First-principles data

Compound; Symmetry; Case; Functional; Remark; Substitution energy E_sub [eV]
SnPtSe4; Imma; In substituting for Pt, 1 in 4; MACE-MPA-0 (machine-learned potential); -; -0.1
PbTe; Fm3̄m, cubic; Sb substitutional on Te, 1 in 16; BLYP; doubtful: it includes the strain energy of another functional's geometry; 1.5
AuSn2; Pbca; Sb substituting for Sn (site 1 of 2), 1 in 16; PBEsol; -; 0.2
LiSrTiH6; F-43m; Sn substituting for Ti, 1 in 4; PBEsol; -; 0.5
Zr2CN; Pmmm; S substituting for N, under +3% of biaxial strain in the (100) plane ({110} on the underlying cubic axes), 1 in 8; LDA; doubtful: it includes the strain energy of another functional's geometry; 1.2
MnPbI₄; R3̄m, rhombohedral; Br substitutional on I (next to 3 Mn), 1 in 16; PBE+D3(BJ); -; -0.2
O3-type CrNaS₂; -; P substitutional on S, 1 in 14; PBEsol; -; 2.0
Cu2ZnSnS4; I-4; Sb substituting for Sn, 1 in 4; PBEsol; doubtful: it includes the strain energy of another functional's geometry; 1.1
BiSb₃Se₃Te₃; Cm, monoclinic; P substitutional on Se (site 2 of 3), 1 in 9; PBE+D3(BJ); -; 1.2
cubic perovskite ZrBaO₃; -; Ca substitutional on Ba, 1 in 8; RPBE; doubtful: it includes the strain energy of another functional's geometry; 0.8
GaIn₃As₄; R3m, rhombohedral; Pb substitutional on Ga, 1 in 4; PBEsol; -; 1.0
SnSi₃Ge₄; Amm2, orthorhombic; As substitutional on Ge (next to 2 Si and 2 Sn), 1 in 16; PBE; doubtful; 0.1
NaInSe2; R-3m; P substituting for Se, 1 in 14; SevenNet-l3i5 (machine-learned potential); -; 1.5
VTaC₂; R3̄m, rhombohedral; Mo substitutional on Ta, 1 in 7; LDA; doubtful: it includes the strain energy of another functional's geometry; 1.4
rutile-type SiO₂; -; Bi substitutional on Si, 1 in 8; SevenNet-l3i5 (machine-learned potential); -; 8.6
NaCl-type LiH; -; Mn substitutional on Li, 1 in 27; PW91; doubtful: it includes the strain energy of another functional's geometry; 1.8